P substituting for Si at the (211) twin boundary in C11b MoSi2, most compressed Si substitutional site, solute coverage 1/0.85 nm⁻² / DFT (r2SCAN) (remark: not checked against measurements) / solute binding energy relative to a substitutional site in bulk MoSi2, negative if bound -0.34 eV